When a CaMgLaAg(110) slab [P4mm, No. 99] (10.6 Å slab) is calculated with r2SCAN, the DOS near EF (about ±0.2 eV) is 0.869 states/eV per atom.